Q: What does vdW-DF3-opt2 give for monoclinic AgHTe [P2_1/m]?
A: The softest optical mode frequency at q = 0 (negative if unstable) is 61.25 1/cm.

Task: estimate the GGA-PBEsol result for rhombohedral RuIr4 [R-3m].
Answer: softest optical mode frequency at q = 0 (negative if unstable) 82.17 1/cm

Q: What does GGA-PBEsol give for hexagonal perovskite CsVCl3 (remark: not the ground state)?
A: The softest optical mode frequency at q = 0 (negative if unstable) is 43.71 1/cm.

Q: What does r²SCAN give for monoclinic Na6Ga2As3P [Cm] (fixed Na6Al2As3P cell)?
A: The softest optical mode frequency at q = 0 (negative if unstable) is 61.11 1/cm, the mean electronic dielectric constant ε∞ is 7.261 and the n_avg (long-wavelength limit, mean over directions) is 2.695.

Task: estimate the HSE06+D3(BJ) result for 3R-NbS2 (ε_biax = -1% in the (0001) plane).
Answer: softest optical mode frequency at q = 0 (negative if unstable) 241.3 1/cm

Task: estimate the PET-OMat-S (machine-learned potential) result for tetragonal HfV4Mo3 [P4/mmm].
Answer: softest optical mode frequency at q = 0 (negative if unstable) 102.9 1/cm

Q: What does r²SCAN give for trigonal Fe3Al2Ge [P-3m1] (remark: doubtful)?
A: The softest optical mode frequency at q = 0 (negative if unstable) is -124.1 1/cm.

Q: What does r²SCAN give for hexagonal ordered Mg0.5Zn1.5Ni [P6/mmm]?
A: The softest optical mode frequency at q = 0 (negative if unstable) is 51.00 1/cm.

Q: What does r²SCAN give for Ti7Ge [Pm-3]?
A: The softest optical mode frequency at q = 0 (negative if unstable) is 92.27 1/cm.

Q: What does GGA-PBEsol give for half-Heusler MnCoTe (+3% uniaxial deformation along [111])?
A: The softest optical mode frequency at q = 0 (negative if unstable) is 177.4 1/cm.

Task: estimate the GGA-PBEsol result for rhombohedral Ca2PtSe [R-3m].
Answer: softest optical mode frequency at q = 0 (negative if unstable) 89.41 1/cm

Task: estimate the HSE06 result for orthorhombic ordered Si0.5Ge0.5 [Amm2] (+4.5% shear, axes [100] and [001]).
Answer: softest optical mode frequency at q = 0 (negative if unstable) 75.24 1/cm

Q: What does HSE06 give for trigonal Ge2Si3C3 [P3m1]?
A: The softest optical mode frequency at q = 0 (negative if unstable) is 62.78 1/cm.

Task: estimate the GGA-PBEsol result for Ti2Cu3Ga [P4/mmm].
Answer: softest optical mode frequency at q = 0 (negative if unstable) 87.55 1/cm

Task: estimate the MACE-MPA-0 (machine-learned potential) result for rhombohedral CaBi2HfO6 [R3] ((0001) biaxial strain, ε∥ = -3.6%, ε⊥ = 0).
Answer: softest optical mode frequency at q = 0 (negative if unstable) 92.57 1/cm

Q: What does GGA-PBEsol give for rhombohedral ordered In0.5Al0.5N [R-3m] (ε_biax = +1.2% in the (0001) plane)?
A: The softest optical mode frequency at q = 0 (negative if unstable) is 180.4 1/cm.

Task: estimate the r²SCAN result for WCr2 [Fd-3m].
Answer: softest optical mode frequency at q = 0 (negative if unstable) 98.04 1/cm

Q: What does r²SCAN give for rhombohedral LaBiScAlO6 [R3]?
A: The softest optical mode frequency at q = 0 (negative if unstable) is 88.91 1/cm.

Task: estimate the GGA-PBEsol result for spinel CdIn2O4 [Fd-3m] (-2.4% biaxial strain in the (111) plane).
Answer: softest optical mode frequency at q = 0 (negative if unstable) 69.78 1/cm

Q: What does MACE-MPA-0 (machine-learned potential) give for tetragonal BaCuSn3 [I4mm] (ε_biax = -0.5% in the (100) plane)?
A: The softest optical mode frequency at q = 0 (negative if unstable) is 58.05 1/cm.

Q: What does HSE06 give for In3AlPAs3 [Pmm2] (at 2 GPa)?
A: The softest optical mode frequency at q = 0 (negative if unstable) is 48.76 1/cm.

Task: estimate the r²SCAN result for orthorhombic NbW2Mo9 [Immm].
Answer: softest optical mode frequency at q = 0 (negative if unstable) 139.4 1/cm

Q: What does GGA-PBEsol give for RbLiTeCl6 [P312]?
A: The softest optical mode frequency at q = 0 (negative if unstable) is 42.38 1/cm, the mean electronic dielectric constant ε∞ is 3.122, the n_avg (long-wavelength limit, mean over directions) is 1.767 and the Δn (ne − no) is -0.149.

Q: What does HSE06 give for tetragonal MoIr2Zn [P4/mmm]?
A: The softest optical mode frequency at q = 0 (negative if unstable) is 109.9 1/cm.